DFT results

| crystal | space group | theory | ΔH_f [eV atom⁻¹] |
|---|---|---|---|
| C20H14CuO10 | P-1, triclinic | r2SCAN+rVV10 | -0.44 |
| Na8OI3Br3 | R-3m, rhombohedral | r2SCAN+rVV10 | -1.55 |
| Bi2ZnMnO6 | R3, rhombohedral | r2SCAN+U | -1.58 |
| C4H4BrCsN2O3 | P21/c | r2SCAN+rVV10 | -0.80 |
| Mn19Ge12 | C2, monoclinic | r²SCAN | -0.12 |
| Sc2Cu4Ga3Al | P-4m2, tetragonal | r²SCAN | -0.38 |
| Ti3VRu4 | Pmmm, orthorhombic | r²SCAN | -0.70 |
| Ni6GeSe2 | I4mm, tetragonal | r²SCAN | -0.24 |
| Na2CeNiF8 | P-1, triclinic | r2SCAN+U | -3.19 |
| Cs4MnSb2Br12 | R-3m, rhombohedral | r2SCAN+U+rVV10 | -1.42 |
| langasite-type Ba3Ga2Ge4O14 | - | r²SCAN | -2.32 |
| Bi25VO40 | C2, monoclinic | r²SCAN | -1.36 |
| RuSnSb6 | C2/m | r2SCAN+rVV10 | -0.02 |
| C7H5CaNO5 | P21/c, monoclinic | r2SCAN+rVV10 | -0.86 |
| Pt2RhO6 | C2/m, monoclinic | r2SCAN+rVV10 | -0.65 |
| CaRh3P2 | C2/m, monoclinic | r²SCAN | -1.01 |
| Bi6AtO12 | R-3, rhombohedral | r2SCAN+rVV10 | -1.14 |
| NiV2O6 | Amm2 | r2SCAN+U | -2.01 |
| NaBaNiH3 | P63/mmc | r²SCAN | -0.37 |
| AlPaGeO6 | P-31c, trigonal | r²SCAN | -3.02 |
| BaNi2F6 | P-31m, trigonal | r2SCAN+U | -2.93 |
| CsLiTl2Cl8 | R32, rhombohedral | r2SCAN+rVV10 | -1.35 |
| TlSnAsTe3 | P21/m, monoclinic | r2SCAN+rVV10 | -0.15 |
| AuIn5S8 | F-43m, cubic | r²SCAN | -0.68 |
| Ba2InCmTe5 | Cmc21 | r2SCAN+rVV10 | -1.53 |
| CaMg5Au2 | Immm | r²SCAN | -0.44 |
| La2RhCu3Ge4 | P-4m2, tetragonal | r²SCAN | -0.63 |
| Ba2GeTe3 | C2/c, monoclinic | r2SCAN+rVV10 | -1.32 |
| Sr4CuFe3O12 | Im-3m, cubic | r2SCAN+U | -2.08 |
| Sn3SbSe2 | Pnma, orthorhombic | r2SCAN+rVV10 | -0.27 |
| Y2CuAl8 | P4/mmm | r²SCAN | -0.35 |
| La2NiIr4Ge3 | P-4m2, tetragonal | r²SCAN | -0.76 |